DFT results

monoclinic HfO2, niobium–silicon defect pair (Nb_Hf–Si_Hf), net spin 1 μB at charge 0 and 2 μB at charge -1, in a metastable form at charge 0 by HISS (remark: such values missed their lab check) => vertical emission energy if radiative (electron capture at charge 0) 0.75 eV, vertical photoionization energy (electron release from charge -1) 2.71 eV